formula & case & method & remark & total IR absorption intensity of these bonds' stretches in the step's initial state (E-field along the surface normal) [km/mol] \\
\hline
otherwise H-terminated Si(110) & those unreacted Si-H bonds that were held in place (9 per cell) around the step Si2H6(g) → Si2H5* + H* (at two bonded surface atoms (bare Ge and bare Ge)), computational cell 1.3 nm² in area & finite-field PBEsol & not checked against measurements; each bond is taken as a local mode & 65 \\
dried amorphous SiO$_2$ with strained, exposed Si sites and 1.4 free OH/nm² & those unreacted O-H bonds that were held in place (1 per cell) around the step O-H* + HfCl4 → O-HfCl3* + HCl, computational cell 1.5 nm² in area & finite-field PBEsol & not checked against measurements; one small patch, and a learned potential made the glass; each bond is taken as a local mode & 0.0 \\